formula  system  functional  fraction of the mode's kinetic energy localized on the defect's Si atom  mode kinetic energy fraction on N at 1.78 Å from the defect Si atom (higher value of 2 such neighbors)  proportion of the vibrational mode's kinetic energy carried by an N neighbour 1.78 Å away from the Si of the defect (lesser share of 2 such neighbours)  fractional contribution to the kinetic energy of the mode from one nitrogen atom located 1.79 Å from the defect silicon  fractional contribution to the kinetic energy of the mode from one nitrogen atom located 1.75 Å from the defect silicon  polar angle θ of the displacement relative to c (defect Si) [°]
wurtzite gallium nitride  Mn_Ga-Si_Ga pair, charge +1, Cs symmetry, local vibrational mode: the 6th highest of 8, in a phonon gap  DFT (r2SCAN)  0.41  0.11  0.09  0.05  0.04  84